LaPt2Si (R-3m), +2% uniaxial strain along [11-20] by BLYP → D(E) averaged from about 0.2 eV below to about 0.2 eV above E_F 0.542 states/eV per atom, Fermi-surface average of v_F 5.699 10⁵ m/s, E(ε) − E(0) 2.407 meV atom⁻¹, uniaxial stress σ (positive in tension) 1.665 GPa